DFT results

Formula	Space group	System	Functional	Remark	Result
Sr12BiV7O32	P1	-	r2SCAN meta-GGA	-	net magnetic moment 0.00 μB per atom
SmTiO2N	Pmc2_1	-	HSE06 hybrid DFT	4f levels left out	calculated band gap 2.72 eV
(-111) Li8TaO6 surface	P-1	-	r2SCAN meta-GGA	-	surface energy 0.03 J/m²
Zn4Be3H4Te5	P1	-	r2SCAN+rVV10	-	net magnetic moment 0.00 μB per atom
TiSn3Ge4O12	P-1	neutral Ti vacancy defect	r2SCAN meta-GGA	-	change of the net moment by a vacancy 0.00 μB
(110) ordered ZnSn0.5Si0.5N2 surface	Pc	-	r2SCAN meta-GGA	may be polar	surface energy 1.78 J/m²
(010) Gd7HfV7SiO32 surface	I222	-	r2SCAN meta-GGA	-	surface energy 0.93 J/m²
(110) Sc2NbN3 surface	I4/mmm	-	r2SCAN meta-GGA	-	work function 2.30 eV